{"formula": "Mn2GeIn", "sg": "P4/mmm", "xc": "DFT-LDA", "volume [Å³/atom]": 14}